DFT results

hexagonal Mn-Co-Ir compound Mn4CoIr3 (space group P6_3/mmc, hexagonal)
functional: r2SCAN
ΔEf: -0.3 eV per atom

monoclinic copper molybdenum oxide (Cu4MoO5) (space group C2/m, monoclinic)
functional: r2SCAN
ΔEf: -1.1 eV per atom

Mo2CoB2 (space group P4/mbm)
functional: r2SCAN
ΔEf: -0.4 eV per atom

Cu2NbO3 (space group P2/c)
functional: r2SCAN
ΔEf: -1.8 eV per atom